First-principles data

formula, symmetry, case, functional, remark, result
F-doped silicon oxide (SiOF) with 7 at.% F (amorphous Si36F8O68 model), -, "one H2O molecule, single-cell bottleneck in a ring containing 8 silicon and 8 oxygen atoms, center-to-nearest-atom distance 2.32 Å in the pristine glass, closest approach 1.85 Å between H and O", transition-state theory on r2SCAN+rVV10, not checked against measurements; the glass is a bond-switching model; may hold only below about 10^4 Pa; uncertain by an order of magnitude or more; a real film may be far more permeable, common logarithm of that cell's permeation coefficient in mol/(m s Pa) for a dilute gas at 25 °C -13.8
C1 Si1, "P63mc, #186", "vacant C site at the C-core 90° Shockley partial on the (0001) plane, 4H polytype, Burgers vector 1/3⟨1-100⟩, line along ⟨11-20⟩, glide plane (0001), core structure: glide set, with the double-period reconstruction, one defect per 12.3 Å of line", HSE06 on r2SCAN geometries, the same calculation in r2SCAN missed its lab check in Si, "dislocation binding energy with the Fermi level at the middle of the band gap, positive if attractive, defect charge +2 in the bulk and 0 at the dislocation core 3.32 eV; defect–dislocation binding energy for q = +2, positive for attraction 1.50 eV; defect–dislocation binding energy for q = +1, positive for attraction 2.54 eV; defect–dislocation binding energy for q = 0, positive for attraction 3.59 eV; defect–dislocation binding energy for q = -2, positive for attraction 4.07 eV"